Computed values

compound	space group	theory	remark	enthalpy of formation [eV/atom]
dizirconium carbide (Zr2C)	R-3m	MS0	doubtful: it includes the strain energy of another functional's geometry	-0.67